We ran r2SCAN meta-GGA on Ga at the coincidence heterointerface of Cu(111) on Si-terminated 3C-SiC(111) (most stable site, one solute atom per 0.72 nm², matched at 13:9 surface cells, rotated by 13.9°, SiC strained by -1.4% and -1.4%) (remark: an idealized interface, with no sites tried inside the SiC) and found that its shortest Ga-Si distance from the solute is 2.42 Å, its shortest Ga-Cu distance from the solute is 2.50 Å, its Bader charge of the Ga solute is 0.07 e and its Voronoi volume of the Ga solute is 12.6 Å³.